Formula & System & Method & Remark & log10(rate on TiN(100) / rate on SiO$_2$) at 150 °C & log10(rate on TiN(100) / rate on SiO$_2$) at 250 °C & log10(rate on TiN(100) / rate on SiO$_2$) at 350 °C \\
\hline
bare TiN(100) versus amorphous SiO2 with 4.1 OH per nm² & initial uptake of (cyclopentadienyl)tris(dimethylamido)zirconium with no inhibitor, precursor at 10 Pa & transition-state theory on r2SCAN+rVV10 (no better than guessing on published processes) & this method missed its lab check on sticking probabilities; first steps on ideal surfaces, not a film's selectivity; one patch of a glass that a learned potential made; the slab has a lower form; this approach missed its lab check on selectivity; uptake on SiO2 may be too high; uptake on TiN(100) may be too high & 0.0 & 0.0 & -0.2 \\